Calculated properties

amorphous InGaZnO4, O atom (neighbours Ga at 1.90 Å (which has 4 O), Zn at 2.05 Å (4 O), In at 2.16 Å (5 O), In at 2.30 Å (6 O)), defect-free, quenched sample 3 by DFT (r2SCAN) (remark: not checked against measurements; a learned potential made the glass) -> initial-state O 1s binding-energy shift (relative to its element's mean in the defect-free film) 0.40 eV
non-crystalline In–Ga–Zn oxide with [In]:[Ga]:[Zn] = 1:2:1, O atom (bonded to 2 Ga and 1 Zn; 3.24 Å from the defect) at interstitial H (charge -1; as a hydroxyl; nearest metals Ga at 2.4 Å, In at 2.5 Å, Ga at 3.0 Å, In at 3.3 Å and Ga at 3.3 Å) by DFT (r2SCAN) (remark: not checked against measurements; a learned potential made the glass; metals trap two of the electrons, and in HSE06 such forms are almost never as stable as charge +1; includes a lasting rearrangement of the glass; without the cell's charged background, about 0.2 eV higher per unit of positive charge; with the core hole its sign may differ) -> initial-state O 1s binding-energy shift (relative to its element's mean in the defect-free film) 0.39 eV, initial-state O 1s binding-energy shift (relative to the same atom without the defect) 0.03 eV
amorphous In-Ga-Zn oxide (In:Ga:Zn = 2:1:1), O atom (bonded to 4 In; to 3 In without the defect; 3.02 Å from the defect) at an O vacancy (charge 0; the missing O was bonded to 2 In and 1 Ga; nearest metals In at 1.6 Å, In at 1.8 Å, In at 2.7 Å, Ga at 2.8 Å and Ga at 3.4 Å) by DFT (r2SCAN) (remark: not checked against measurements; a learned potential made the glass; with the core hole its sign may differ) -> initial-state O 1s binding-energy shift (relative to its element's mean in the defect-free film) -0.01 eV, initial-state O 1s binding-energy shift (relative to the same atom without the defect) 0.48 eV
non-crystalline In–Ga–Zn oxide with [In]:[Ga]:[Zn] = 2:1:3, O atom (bonded to 1 Ga and 3 Zn; 2.93 Å from the defect) at interstitial H (charge -1; as a hydroxyl; nearest metals Zn at 2.5 Å, Zn at 2.6 Å, In at 2.7 Å, In at 2.9 Å and Zn at 2.9 Å) by DFT (r2SCAN) (remark: not checked against measurements; a learned potential made the glass; it may ionize in a larger cell; metals trap two of the electrons, and in HSE06 such forms are almost never as stable as charge +1; without the cell's charged background, about 0.2 eV higher per unit of positive charge; with the core hole its sign may differ) -> initial-state O 1s binding-energy shift (relative to its element's mean in the defect-free film) -0.31 eV, initial-state O 1s binding-energy shift (relative to the same atom without the defect) -0.36 eV
In$_{2}$O$_{3}$ (amorphous), O atom (bonded to 4 In; 3.17 Å from the defect) (the higher in shift of 2 such) at an O vacancy (charge +2; the missing O was bonded to 3 In; nearest metals In at 2.2 Å, In at 2.4 Å, In at 2.6 Å, In at 3.2 Å and In at 3.6 Å) by DFT (r2SCAN) (remark: not checked against measurements; a learned potential made the glass; without the cell's charged background, about 0.2 eV higher per unit of positive charge; with the core hole its sign may differ) -> initial-state O 1s binding-energy shift (relative to its element's mean in the defect-free film) 0.72 eV, initial-state O 1s binding-energy shift (relative to the same atom without the defect) 0.20 eV
non-crystalline In-Ga oxide of metal composition In:Ga = 1:1, O atom (bonded to 1 In and 2 Ga; to 3 Ga without the defect; 1.90 Å from the defect) at an O vacancy (charge +2; the missing O was bonded to 2 In and 1 Ga; nearest metals In at 2.1 Å, In at 2.4 Å, Ga at 2.6 Å, Ga at 3.6 Å and In at 3.7 Å) by DFT (r2SCAN) (remark: not checked against measurements; a learned potential made the glass; includes a lasting rearrangement of the glass; without the cell's charged background, about 0.2 eV higher per unit of positive charge; with the core hole its sign may differ) -> initial-state O 1s binding-energy shift (relative to its element's mean in the defect-free film) -0.04 eV, initial-state O 1s binding-energy shift (relative to the same atom without the defect) -0.19 eV
amorphous In-Ga-Zn oxide (In:Ga:Zn = 1:1:2), O atom (bonded to 1 Ga and 2 Zn; 2.64 Å from the defect) at interstitial H (charge +1; as a hydroxyl; nearest metals Zn at 2.4 Å, Zn at 2.6 Å, Zn at 2.9 Å, In at 2.9 Å and In at 3.4 Å) by DFT (r2SCAN) (remark: not checked against measurements; a learned potential made the glass; without the cell's charged background, about 0.2 eV higher per unit of positive charge; with the core hole its sign may differ) -> initial-state O 1s binding-energy shift (relative to its element's mean in the defect-free film) -0.12 eV, initial-state O 1s binding-energy shift (relative to the same atom without the defect) 0.24 eV
amorphous In-Ga-Zn oxide (In:Ga:Zn = 1:3:2), O atom (bonded to 1 In, 2 Ga and 1 Zn; 2.95 Å from the defect) at an O vacancy holding two H (charge +2; as one H on metal and a hydroxyl; the missing O was bonded to 2 In and 1 Ga; nearest metals Ga at 1.9 Å, In at 2.1 Å, In at 2.2 Å, Ga at 3.2 Å and Ga at 3.2 Å) by DFT (r2SCAN) (remark: not checked against measurements; a learned potential made the glass; without the cell's charged background, about 0.2 eV higher per unit of positive charge; with the core hole its sign may differ) -> initial-state O 1s binding-energy shift (relative to its element's mean in the defect-free film) 1.18 eV, initial-state O 1s binding-energy shift (relative to the same atom without the defect) 0.20 eV
non-crystalline In-Zn oxide of metal composition In:Zn = 1:2, O atom (bonded to 4 Zn; 2.69 Å from the defect) at interstitial H (charge -1; as H on metal; nearest metals Zn at 1.6 Å, In at 1.9 Å, Zn at 2.7 Å, Zn at 2.8 Å and Zn at 2.8 Å) by DFT (r2SCAN) (remark: not checked against measurements; a learned potential made the glass; the structure isn't a minimum in HSE06; usually not the lowest form at this charge; without the cell's charged background, about 0.2 eV higher per unit of positive charge; with the core hole its sign may differ) -> initial-state O 1s binding-energy shift (relative to its element's mean in the defect-free film) 0.34 eV, initial-state O 1s binding-energy shift (relative to the same atom without the defect) 0.23 eV
non-crystalline Ga-Zn oxide of metal composition Ga:Zn = 1:5, O atom (bonded to 4 Zn; 3.88 Å from the defect) at interstitial H (charge -1; as a hydroxyl; nearest metals Zn at 2.4 Å, Zn at 2.4 Å, Zn at 2.4 Å, Ga at 2.9 Å and Zn at 2.9 Å) by DFT (r2SCAN) (remark: not checked against measurements; a learned potential made the glass; metals trap two of the electrons, and in HSE06 such forms are almost never as stable as charge +1; without the cell's charged background, about 0.2 eV higher per unit of positive charge; with the core hole its sign may differ) -> initial-state O 1s binding-energy shift (relative to its element's mean in the defect-free film) 0.15 eV, initial-state O 1s binding-energy shift (relative to the same atom without the defect) 0.10 eV
amorphous In-Ga-Zn oxide (In:Ga:Zn = 1:1:4), O atom (bonded to 1 In and 3 Zn; 3.25 Å from the defect) at an O vacancy holding two H (charge +2; as one H on metal and a hydroxyl; the missing O was bonded to 4 Zn; nearest metals Zn at 2.0 Å, Zn at 2.3 Å, Zn at 2.3 Å, Zn at 2.3 Å and Zn at 3.5 Å) by DFT (r2SCAN) (remark: not checked against measurements; a learned potential made the glass; without the cell's charged background, about 0.2 eV higher per unit of positive charge; with the core hole its sign may differ) -> initial-state O 1s binding-energy shift (relative to its element's mean in the defect-free film) -0.07 eV, initial-state O 1s binding-energy shift (relative to the same atom without the defect) 0.08 eV
non-crystalline In–Ga–Zn oxide with [In]:[Ga]:[Zn] = 2:2:1, O atom (bonded to 2 Ga and 1 Zn; to 1 In, 2 Ga and 1 Zn without the defect; 3.34 Å from the defect) at interstitial H (charge +1; as a hydroxyl; nearest metals Ga at 2.4 Å, Ga at 2.4 Å, In at 2.9 Å, In at 3.1 Å and Ga at 3.1 Å) by DFT (r2SCAN) (remark: not checked against measurements; a learned potential made the glass; without the cell's charged background, about 0.2 eV higher per unit of positive charge; with the core hole its sign may differ) -> initial-state O 1s binding-energy shift (relative to its element's mean in the defect-free film) 0.63 eV, initial-state O 1s binding-energy shift (relative to the same atom without the defect) 0.06 eV
non-crystalline In–Ga–Zn oxide with [In]:[Ga]:[Zn] = 3:1:1, O atom (bonded to 1 In, 1 Ga and 2 Zn; 2.92 Å from the defect) at an O vacancy holding one H (charge +1; as H on metal; the missing O was bonded to 2 In and 1 Zn; nearest metals In at 1.8 Å, Zn at 1.9 Å, In at 2.1 Å, In at 3.3 Å and Zn at 3.4 Å) by DFT (r2SCAN) (remark: not checked against measurements; a learned potential made the glass; includes a lasting rearrangement of the glass; without the cell's charged background, about 0.2 eV higher per unit of positive charge; with the core hole its sign may differ) -> initial-state O 1s binding-energy shift (relative to its element's mean in the defect-free film) 0.11 eV, initial-state O 1s binding-energy shift (relative to the same atom without the defect) 0.10 eV
amorphous In-Zn oxide (In:Zn = 1:1), O atom (bonded to 1 In and 3 Zn; 2.82 Å from the defect) at interstitial H (charge -1; as H on metal; nearest metals Zn at 1.7 Å, Zn at 1.8 Å, In at 2.2 Å, Zn at 3.3 Å and Zn at 3.3 Å) by DFT (r2SCAN) (remark: not checked against measurements; a learned potential made the glass; usually not the lowest form at this charge; includes a lasting rearrangement of the glass; without the cell's charged background, about 0.2 eV higher per unit of positive charge; with the core hole its sign may differ) -> initial-state O 1s binding-energy shift (relative to its element's mean in the defect-free film) -0.08 eV, initial-state O 1s binding-energy shift (relative to the same atom without the defect) -0.10 eV
amorphous In-Ga-Zn oxide (In:Ga:Zn = 10:1:1), O atom (bonded to 3 In and 1 Ga; to 3 In without the defect; 3.56 Å from the defect) at interstitial H (charge -1; as a hydroxyl; nearest metals In at 2.4 Å, In at 2.5 Å, In at 2.6 Å, In at 2.7 Å and In at 2.9 Å) by DFT (r2SCAN) (remark: not checked against measurements; a learned potential made the glass; the structure isn't a minimum in HSE06; it may ionize in a larger cell; metals trap two of the electrons, and in HSE06 such forms are almost never as stable as charge +1; includes a lasting rearrangement of the glass; without the cell's charged background, about 0.2 eV higher per unit of positive charge; with the core hole its sign may differ) -> initial-state O 1s binding-energy shift (relative to its element's mean in the defect-free film) 0.04 eV, initial-state O 1s binding-energy shift (relative to the same atom without the defect) 0.08 eV
amorphous In-Ga-Zn oxide (In:Ga:Zn = 5:1:6), O atom (neighbours Zn at 1.96 Å (which has 4 O), Zn at 1.99 Å (4 O), In at 2.05 Å (5 O); 3.53 Å from the defect) at an O vacancy (charge 0; the missing O was bonded to 2 In and 1 Ga; nearest metals Ga at 1.5 Å, In at 1.8 Å, Zn at 3.2 Å, In at 3.3 Å and Zn at 3.4 Å) by DFT (r2SCAN) (remark: not checked against measurements; a learned potential made the glass; includes a lasting rearrangement of the glass; with the core hole its sign may differ) -> initial-state O 1s binding-energy shift (relative to its element's mean in the defect-free film) -0.32 eV, initial-state O 1s binding-energy shift (relative to the same atom without the defect) -0.61 eV
non-crystalline In–Ga–Zn oxide with [In]:[Ga]:[Zn] = 4:1:1, O atom (bonded to 3 In and 1 Ga; 2.50 Å from the defect) at an O vacancy (charge +2; the missing O was bonded to 4 In; nearest metals In at 2.2 Å, In at 2.2 Å, In at 2.7 Å, In at 3.4 Å and In at 3.7 Å) by DFT (r2SCAN) (remark: not checked against measurements; a learned potential made the glass; includes a lasting rearrangement of the glass; without the cell's charged background, about 0.2 eV higher per unit of positive charge; with the core hole its sign may differ) -> initial-state O 1s binding-energy shift (relative to its element's mean in the defect-free film) 0.45 eV, initial-state O 1s binding-energy shift (relative to the same atom without the defect) 0.29 eV
non-crystalline In-Zn oxide of metal composition In:Zn = 5:1, O atom (neighbours In at 2.11 Å (which has 5 O), In at 2.13 Å (6 O), In at 2.30 Å (5 O), In at 2.38 Å (6 O); 1.7 Å from the defect) at an O vacancy (charge +2; the missing O was bonded to 3 In; nearest metals In at 2.0 Å, In at 2.3 Å, In at 2.7 Å, In at 3.2 Å and In at 3.3 Å) by DFT (r2SCAN) (remark: not checked against measurements; a learned potential made the glass; without the cell's charged background, about 0.2 eV higher per unit of positive charge; with the core hole its sign may differ) -> initial-state O 1s binding-energy shift (relative to its element's mean in the defect-free film) 0.81 eV, initial-state O 1s binding-energy shift (relative to the same atom without the defect) 0.88 eV
non-crystalline In–Ga–Zn oxide with [In]:[Ga]:[Zn] = 1:3:6, O atom (bonded to 2 Ga and 2 Zn; 2.69 Å from the defect) at interstitial H (charge +1; as a hydroxyl; nearest metals Zn at 2.2 Å, Zn at 2.4 Å, Zn at 2.4 Å, Ga at 2.6 Å and Zn at 2.8 Å) by DFT (r2SCAN) (remark: not checked against measurements; a learned potential made the glass; includes a lasting rearrangement of the glass; without the cell's charged background, about 0.2 eV higher per unit of positive charge; with the core hole its sign may differ) -> initial-state O 1s binding-energy shift (relative to its element's mean in the defect-free film) 0.33 eV, initial-state O 1s binding-energy shift (relative to the same atom without the defect) -0.16 eV
non-crystalline In–Ga–Zn oxide with [In]:[Ga]:[Zn] = 3:1:2, O atom (bonded to 3 In and 1 Ga; 2.95 Å from the defect) at an O vacancy holding one H (charge +1; as H on metal; the missing O was bonded to 3 In; nearest metals In at 2.0 Å, In at 2.0 Å, In at 2.2 Å, Ga at 3.5 Å and Zn at 3.7 Å) by DFT (r2SCAN) (remark: not checked against measurements; a learned potential made the glass; without the cell's charged background, about 0.2 eV higher per unit of positive charge; with the core hole its sign may differ) -> initial-state O 1s binding-energy shift (relative to its element's mean in the defect-free film) 0.81 eV, initial-state O 1s binding-energy shift (relative to the same atom without the defect) 0.24 eV
non-crystalline In–Ga–Zn oxide with [In]:[Ga]:[Zn] = 1:4:1, O atom (bonded to 3 Ga; 3.13 Å from the defect) at an O vacancy (charge +2; the missing O was bonded to 3 Ga; nearest metals Ga at 2.0 Å, Ga at 2.1 Å, Ga at 2.2 Å, Ga at 2.9 Å and Ga at 3.5 Å) by DFT (r2SCAN) (remark: not checked against measurements; a learned potential made the glass; includes a lasting rearrangement of the glass; without the cell's charged background, about 0.2 eV higher per unit of positive charge; with the core hole its sign may differ) -> initial-state O 1s binding-energy shift (relative to its element's mean in the defect-free film) -0.07 eV, initial-state O 1s binding-energy shift (relative to the same atom without the defect) -0.30 eV
non-crystalline In–Ga–Zn oxide with [In]:[Ga]:[Zn] = 2:1:2, O atom (bonded to 1 In, 1 Ga and 2 Zn; 2.90 Å from the defect) (the lower in shift of 2 such) at an O vacancy (charge 0; the missing O was bonded to 1 In, 1 Ga and 1 Zn; nearest metals Ga at 1.5 Å, Zn at 1.6 Å, In at 2.2 Å, Zn at 3.3 Å and Zn at 3.4 Å) by DFT (r2SCAN) (remark: not checked against measurements; a learned potential made the glass; with the core hole its sign may differ) -> initial-state O 1s binding-energy shift (relative to its element's mean in the defect-free film) 0.13 eV, initial-state O 1s binding-energy shift (relative to the same atom without the defect) -0.10 eV
amorphous In-Ga oxide (In:Ga = 3:1), O atom (bonded to 2 In and 1 Ga; 3.38 Å from the defect) at an O vacancy holding one H (charge +1; as H on metal; the missing O was bonded to 2 In and 1 Ga; nearest metals Ga at 1.8 Å, In at 2.6 Å, In at 2.6 Å, Ga at 2.9 Å and In at 3.6 Å) by DFT (r2SCAN) (remark: not checked against measurements; a learned potential made the glass; without the cell's charged background, about 0.2 eV higher per unit of positive charge; with the core hole its sign may differ) -> initial-state O 1s binding-energy shift (relative to its element's mean in the defect-free film) 0.20 eV, initial-state O 1s binding-energy shift (relative to the same atom without the defect) 0.00 eV
Ga$_{2}$O$_{3}$ (amorphous), O atom (bonded to 3 Ga; 3.52 Å from the defect) (the lower in shift of 2 such) at an O vacancy (charge +2; the missing O was bonded to 3 Ga; nearest metals Ga at 1.9 Å, Ga at 2.0 Å, Ga at 2.1 Å, Ga at 2.7 Å and Ga at 2.9 Å) by DFT (r2SCAN) (remark: not checked against measurements; a learned potential made the glass; without the cell's charged background, about 0.2 eV higher per unit of positive charge; with the core hole its sign may differ) -> initial-state O 1s binding-energy shift (relative to its element's mean in the defect-free film) -0.01 eV, initial-state O 1s binding-energy shift (relative to the same atom without the defect) -0.43 eV
non-crystalline In–Ga–Zn oxide with [In]:[Ga]:[Zn] = 4:2:3, O atom (bonded to 2 In and 2 Zn; 3.64 Å from the defect) at interstitial H (charge -1; as a hydroxyl; nearest metals In at 2.6 Å, In at 2.7 Å, In at 3.0 Å, Zn at 3.0 Å and In at 3.2 Å) by DFT (r2SCAN) (remark: not checked against measurements; a learned potential made the glass; metals trap two of the electrons, and in HSE06 such forms are almost never as stable as charge +1; without the cell's charged background, about 0.2 eV higher per unit of positive charge; with the core hole its sign may differ) -> initial-state O 1s binding-energy shift (relative to its element's mean in the defect-free film) 0.12 eV, initial-state O 1s binding-energy shift (relative to the same atom without the defect) -0.14 eV